Computed values

Crystal, Symmetry, Functional, Remark, Result
LiCdAs, P63mc, GGA-PBEsol, -, "stiffness matrix element C44 21.19 GPa; Poisson's ratio (Hill) 0.296; speed of sound (longitudinal, polycrystalline) 3.929 km/s; shear sound speed (polycrystalline) 2.114 km/s; elastic-constant Debye temperature T_D 259.5 K"
tetragonal BaHfRuAs₂, #119, SevenNet-0 (machine-learned potential), -, "stiffness matrix element C44 15.51 GPa; Poisson's ratio (Hill) 0.391; speed of sound (longitudinal, polycrystalline) 3.047 km/s; shear sound speed (polycrystalline) 1.289 km/s; elastic-constant Debye temperature T_D 151.2 K"
rhombohedral BaPdGe₂, #166, PET-OMat-S (machine-learned potential), -, "stiffness matrix element C44 33.47 GPa; Poisson's ratio (Hill) 0.342; speed of sound (longitudinal, polycrystalline) 3.616 km/s; shear sound speed (polycrystalline) 1.770 km/s; elastic-constant Debye temperature T_D 203.4 K"
1T-NiTe₂, -, PET-OMAD-S (machine-learned potential), -, "stiffness matrix element C44 21.24 GPa; highest phonon frequency at q = 0 for the cell used in the calculation 226.8 cm^-1; Poisson's ratio (Hill) 0.320; speed of sound (longitudinal, polycrystalline) 3.622 km/s; shear sound speed (polycrystalline) 1.865 km/s; elastic-constant Debye temperature T_D 222.0 K"
tetragonal Li₅PS, #123, SevenNet-l3i5 (machine-learned potential), -, "stiffness matrix element C44 45.66 GPa; Poisson's ratio (Hill) 0.219; speed of sound (longitudinal, polycrystalline) 7.769 km/s; shear sound speed (polycrystalline) 4.659 km/s; elastic-constant Debye temperature T_D 631.6 K"
tetragonal Cs₂ZnCl₄F, #123, SevenNet-l3i5 (machine-learned potential), -, "stiffness matrix element C44 10.92 GPa; highest phonon frequency at q = 0 for the cell used in the calculation 176.1 cm^-1; Poisson's ratio (Hill) 0.281; speed of sound (longitudinal, polycrystalline) 2.775 km/s; shear sound speed (polycrystalline) 1.533 km/s; elastic-constant Debye temperature T_D 159.6 K"
rhombohedral Ag₂TlBiCl₆, #146, r²SCAN, -, "stiffness matrix element C44 4.87 GPa; Poisson's ratio (Hill) 0.424; speed of sound (longitudinal, polycrystalline) 2.600 km/s; shear sound speed (polycrystalline) 0.944 km/s; elastic-constant Debye temperature T_D 104.7 K"
trigonal YAlSi₂, #164, SevenNet-l3i5 (machine-learned potential), -, "stiffness matrix element C44 33.66 GPa; Poisson's ratio (Hill) 0.390; speed of sound (longitudinal, polycrystalline) 5.432 km/s; shear sound speed (polycrystalline) 2.304 km/s; elastic-constant Debye temperature T_D 286.4 K"
Sc4PtAg3, P4/mmm, PET-OMat-S (machine-learned potential), -, "stiffness matrix element C44 43.21 GPa; Poisson's ratio (Hill) 0.357; speed of sound (longitudinal, polycrystalline) 4.093 km/s; shear sound speed (polycrystalline) 1.928 km/s; elastic-constant Debye temperature T_D 239.0 K"
tetragonal Rb₂In₂PbSn, #99, GGA-PBEsol, -, "stiffness matrix element C44 7.18 GPa; Poisson's ratio (Hill) 0.286; speed of sound (longitudinal, polycrystalline) 2.334 km/s; shear sound speed (polycrystalline) 1.278 km/s; elastic-constant Debye temperature T_D 129.0 K"
cubic Pd₇Co, #225, GGA-PBEsol, -, "stiffness matrix element C44 101.1 GPa; highest spin moment of any atom 2.194 μ_B; Poisson's ratio (Hill) 0.343; speed of sound (longitudinal, polycrystalline) 5.048 km/s; shear sound speed (polycrystalline) 2.469 km/s; elastic-constant Debye temperature T_D 341.0 K"
tetragonal K₂CaMgAs₂, #115, PET-OMat-S (machine-learned potential), -, "stiffness matrix element C44 10.33 GPa; Poisson's ratio (Hill) 0.249; speed of sound (longitudinal, polycrystalline) 4.049 km/s; shear sound speed (polycrystalline) 2.341 km/s; elastic-constant Debye temperature T_D 247.6 K"
tetragonal NaCuMgSnSe₄, #82, PET-MAD-S 1.6 (machine-learned potential), -, "stiffness matrix element C44 14.36 GPa; Poisson's ratio (Hill) 0.367; speed of sound (longitudinal, polycrystalline) 3.762 km/s; shear sound speed (polycrystalline) 1.725 km/s; elastic-constant Debye temperature T_D 193.6 K"
rhombohedral ordered Sc₀.₄In₀.₂Al₀.₄N, #166, PET-MAD-S 1.6 (machine-learned potential), -, "stiffness matrix element C44 142.8 GPa; Poisson's ratio (Hill) 0.221; speed of sound (longitudinal, polycrystalline) 8.941 km/s; shear sound speed (polycrystalline) 5.353 km/s; elastic-constant Debye temperature T_D 810.1 K"
tetragonal ordered Zr₀.₅Ti₁.₅Ge, #107, PET-OMAD-S (machine-learned potential), -, stiffness matrix element C44 67.24 GPa; Poisson's ratio (Hill) 0.302
ZrFe5, F-43m, GGA-PBEsol, -, "stiffness matrix element C44 98.02 GPa; highest phonon frequency at q = 0 for the cell used in the calculation 412.7 cm^-1; highest spin moment of any atom 2.860 μ_B; Poisson's ratio (Hill) 0.293; speed of sound (longitudinal, polycrystalline) 6.085 km/s; shear sound speed (polycrystalline) 3.291 km/s"
tetragonal Li₂CdPbO₄, #121, SevenNet-0 (machine-learned potential), doubtful: it relaxed to a cell whose proportions differ from the given one's by over 8%, "stiffness matrix element C44 32.53 GPa; Poisson's ratio (Hill) 0.334; speed of sound (longitudinal, polycrystalline) 3.879 km/s; shear sound speed (polycrystalline) 1.937 km/s; elastic-constant Debye temperature T_D 268.4 K"
Ti2ZrZn3, P4/mmm, GGA-PBEsol, -, stiffness matrix element C44 96.17 GPa; Poisson's ratio (Hill) 0.320
WMo3Ru4, P-6m2, MACE-MPA-0 (machine-learned potential), -, "stiffness matrix element C44 71.40 GPa; Poisson's ratio (Hill) 0.362; speed of sound (longitudinal, polycrystalline) 5.646 km/s; shear sound speed (polycrystalline) 2.627 km/s; elastic-constant Debye temperature T_D 357.7 K"
tetragonal LuBiV₂O₈, #82, PET-OMat-S (machine-learned potential), -, "stiffness matrix element C44 47.79 GPa; Poisson's ratio (Hill) 0.332; speed of sound (longitudinal, polycrystalline) 5.498 km/s; shear sound speed (polycrystalline) 2.757 km/s; elastic-constant Debye temperature T_D 398.3 K"
trigonal B₄N₂PAs, #156, HSE, -, "stiffness matrix element C44 159.6 GPa; Poisson's ratio (Hill) 0.184; Vickers hardness predicted by an empirical model 26.36 GPa; speed of sound (longitudinal, polycrystalline) 10.59 km/s; shear sound speed (polycrystalline) 6.589 km/s; elastic-constant Debye temperature T_D 1034 K"
hexagonal TaAu₅, #189, EAM (force field), -, "stiffness matrix element C44 16.82 GPa; Poisson's ratio (Hill) 0.434; speed of sound (longitudinal, polycrystalline) 3.105 km/s; shear sound speed (polycrystalline) 1.058 km/s; elastic-constant Debye temperature T_D 137.9 K"
tetragonal PtPd₅As, #123, SevenNet-0 (machine-learned potential), -, "stiffness matrix element C44 48.20 GPa; Poisson's ratio (Hill) 0.388; speed of sound (longitudinal, polycrystalline) 4.238 km/s; shear sound speed (polycrystalline) 1.812 km/s; elastic-constant Debye temperature T_D 241.1 K"
tetragonal HfTaCu, #129, PET-MAD-S 1.6 (machine-learned potential), -, "stiffness matrix element C44 64.30 GPa; Poisson's ratio (Hill) 0.340; speed of sound (longitudinal, polycrystalline) 3.744 km/s; shear sound speed (polycrystalline) 1.842 km/s; elastic-constant Debye temperature T_D 239.0 K"